{"formula": "ScAlGe", "sg": "P4/nmm", "case": "(100) surface, 15.4 Å film", "xc": "hybrid DFT (HSE06)", "calculated energy gap [eV]": 0.00}
{"formula": "CaScCu2Ge2", "sg": "P-3m1", "case": "Ga incorporated on the Ge sublattice, doped with 25% gallium", "xc": "DFT (r2SCAN)", "lattice parameter a [Å]": 4.233, "lattice parameter c [Å]": 7.050, "average distance from the dopant site to its 3 nearest neighbors [Å]": 2.447, "ΔV/V (per-atom volumes) [%]": 0.277}